Calculated properties

compound	space group	system	theory	calculated energy gap [eV]
Fe2CoPd3	P4/mmm	(110) surface, 5.6 Å film	HSE12s	0.00